{"formula": "initially bare ZrN(100) after substitution of 4.8 N/nm² by O", "case": "removal of one surface atom as NO(g), A = 0.84 nm² per surface cell", "xc": "rev-vdW-DF2//r2SCAN+rVV10", "remark": "not checked against measurements; an upper bound", "removal energy (at the easiest site found, with any ligands taken from the surface) [eV]": 10.70}
{"formula": "first-order saddle point along the gas-phase oxidative-addition pathway from Pt(CH3)2(CO)2 + CH3CH2I to Pt(C2H5)(CH3)2I(CO)2", "case": "reaction path with spin multiplicity 1", "xc": "ωB97X-D3(BJ)", "magnitude of the imaginary frequency [cm-1]": 449, "total Hirshfeld charge on the first reactant's atoms [e]": 0.05}
{"formula": "Mo3Al", "sg": "Pm-3n", "case": "Si_Mo center", "xc": "RPBE on r2SCAN geometries", "remark": "not checked against measurements", "solution energy (against bulk Si and bulk Mo) [eV]": 0.99}
{"formula": "non-crystalline Ga2O3", "case": "O atom (bonded to 3 Ga; 2.78 Å from the defect) at an O vacancy (charge 0; the missing O was bonded to 2 Ga; nearest metals Ga at 1.4 Å, Ga at 1.6 Å, Ga at 2.7 Å, Ga at 3.6 Å and Ga at 3.6 Å)", "xc": "LAK on r2SCAN geometries", "remark": "such values missed their lab check; a learned potential made the glass", "quadrupole coupling C_Q of ¹⁷O [MHz]": 6.18}
{"formula": "polar orthorhombic HfO2 (space group 29) with cation-site Sc at 6.25% and compensating O vacancies on 1.56% of the O sublattice", "case": "(111) film biaxially strained by +1%, one Hf30Sc2O63 SQS, P reversal in 32 f.u., lowest path found, path unconstrained", "xc": "HSE06 on r2SCAN+rVV10 geometries", "calculated band gap (at the transition state) [eV]": 5.4}
{"formula": "monoclinic ZrO2", "sg": "P21/c", "case": "nearest-neighbor Cl_O–Ta_Zr pair, charge -1, spin 1/2, on the O site with 3 Zr at a mean 2.09 Å, about C1 symmetry, nucleus: O with 3 Zr at 2.04 to 2.15 Å, 3.44 Å from the atom with the most spin", "xc": "HSE06", "remark": "this charge is never the stable one", "principal ¹⁷O hyperfine value (smallest in size) [MHz]": -2.86, "principal ¹⁷O hyperfine value (middle in size) [MHz]": -3.00, "principal ¹⁷O hyperfine value (largest in size) [MHz]": -8.65, "core-polarization part of the isotropic ¹⁷O hyperfine coupling [MHz]": 1.36}
{"formula": "ZrSiO4", "sg": "I41/amd", "case": "nearest-neighbor V_O–V_O pair, charge -2, atom: O with 1 Si at 1.59 Å and 1 Zr at 2.02 Å, 4.3 Å from the defect", "xc": "r2SCAN ΔSCF", "remark": "such values missed their lab check", "core-level O 1s binding-energy shift (relative to the perfect crystal) [eV]": -1.23, "initial-state part of the O 1s shift (relative to the perfect crystal) [eV]": -1.23, "final-state (screening) part of the O 1s shift (relative to the perfect crystal) [eV]": 0.00}
{"formula": "Ta", "sg": "Im-3m", "case": "interstitial nitrogen atom at the 1/2⟨111⟩ edge dislocation, dislocation with b = 1/2⟨111⟩ lying along ⟨112⟩ in the (110) slip plane, defect–image distance 8.0 Å along the line", "xc": "PBEsol", "remark": "the same calculation in r2SCAN missed its lab check", "binding energy to the dislocation (positive if they attract) [eV]": 0.36}
{"formula": "NiSi", "sg": "Pnma", "case": "random substitution of nickel by titanium, concentration 24% on the nickel sublattice, 12.0 per 100 sites overall", "xc": "PBEsol", "remark": "the lattice partly rebuilt itself on relaxing; a cell changed shape, which a film might not allow", "density of states at the Fermi level [states/(eV atom)]": 0.46}
{"formula": "C", "sg": "Fd-3m", "case": "Te_C center, q = +1, 1 unpaired spin, defect density 1e20 cm⁻³, without phonon-carrier scattering", "xc": "PBEsol (partly with r2SCAN force constants) + T-matrix and Boltzmann transport", "remark": "the same calculation in r2SCAN missed its lab check on dopants that give free carriers; leaves out scattering by the defect's spin or reorientation; from a small supercell, whose images affect the defect strongly", "mean phonon-defect scattering rate from the mass change alone (4 THz) [ns⁻¹]": 8.4, "mean phonon-defect scattering rate from the mass change alone (6 THz) [ns⁻¹]": 210, "mean phonon-defect scattering rate from the mass change alone (8 THz) [ns⁻¹]": 690, "mean phonon-defect scattering rate from the mass change alone (12 THz) [ns⁻¹]": 92, "mean phonon-defect scattering rate from the mass change alone (16 THz) [ns⁻¹]": 58, "mean phonon-defect scattering rate from the mass change alone (24 THz) [ns⁻¹]": 80}
{"formula": "polar orthorhombic (Pca21) ZrO2 with N on 3.12% of the anion sites and compensating vacancies on 1.56% of the O sites", "case": "(001) film, in-plane strain 0% (biaxial), Zr32O61N2 cell, uniform P → −P path via the tetragonal structure", "xc": "r2SCAN+rVV10", "remark": "not checked against measurements", "switching barrier [meV per formula unit]": 34.3, "energy of the reversed state relative to the start, with the dopants left in place [meV per formula unit]": 12.3, "spontaneous polarization (half the charge switched along c) [μC/cm²]": 49.1}
{"formula": "AlH2(hfac) adsorbed on Al/Cu-terminated η2-CuAl(001) (axes b < c < a)", "case": "hfac: hexafluoroacetylacetonate", "xc": "r2SCAN+rVV10//rev-vdW-DF2", "remark": "the same calculation in rev-vdW-DF2 missed its lab check", "adsorption energy (negative if bound) [eV]": -3.68, "formation energy (against Al(s), H2O(g), CH4(g), HF(g) and H2(g)) [eV]": 5.90}